Computed values

- intermetallic TaNb10 (100) (C2/m), thickness t = 16.2 Å: r²SCAN+SOC (remark: doubtful: it includes the strain energy of another functional's geometry) surface energy 2.39 J/m²
- BaOS2 (Aea2): PBEsol hole mass (harmonic mean over directions) 1.092 m_e, highest zone-centre vibration of the computed cell 645.2 cm⁻¹
- CaScSe2 (R-3m): MACE-MPA-0 (machine-learned potential) volume 23.1 Å³ per atom
- Au6Sn2Bi3Sb (gold tin bismuth antimonide) (Amm2): HSE06 density of states within about 0.4 eV of the Fermi level 0.356 states/eV per atom, energy of mixing from Au3SnSb2 and Au3SnBi2 in the I4/mmm structure 0.862 meV/atom